When the (10-11) face of Ta5Nb2Co6 intermetallic (space group #166) (12.6 Å film) is calculated with HSE06, the N(E) within ~0.2 eV of EF is 0.740 states/eV per atom.

We ran optPBE-vdW on neutral antisite Ge on the Sn sublattice in Ge3 Si1 Sn2 (space group #119) (30-atom cell, from the pure elements) (remark: doubtful: it includes the strain energy of another functional's geometry) and found that its ΔEf is -0.27 eV.

When the (110) face of TaCoCuAl intermetallic (space group #216) (10.5 Å film) is calculated with PBEsol, the work function is 4.77 eV.

We ran r2SCAN-L on Sc substituting for Ti in L12 TiPd3 (space group Pm-3m) (11.1% Sc) (remark: doubtful: the average over energy may be far from the value at the Fermi level itself, and can even change the other way) and found that its N(E) within ~0.4 eV of EF is 0.604 states/eV per atom.

When a Ga-for-Al substitution in WCrFeAl intermetallic (space group #216) (1 in 8) is calculated with BEEF-vdW (remark: doubtful: it includes the strain energy of another functional's geometry), the substitution energy E_sub is 0.55 eV.

We ran mTASK on Ag2 Cd1 Ge1 S1 Te3 (space group #1) and found that its conduction-band effective mass is 0.14 m_e.

We ran r2SCAN+rVV10 on Ag3 Mn3 Na3 S1 Te5 (space group #157) (middle pair) (remark: not the ground state; doubtful: it includes the strain energy of another functional's geometry) and found that its binding energy Eb of the defect pair (negative for attraction) is -0.072 eV.

When a Sr-for-Ba substitution (site 2 of 2) in barium manganese oxide Ba2MnO3 (space group #15) (1 in 8) is calculated with r2SCAN (remark: not the ground state), the substitution energy E_sub is -0.03 eV.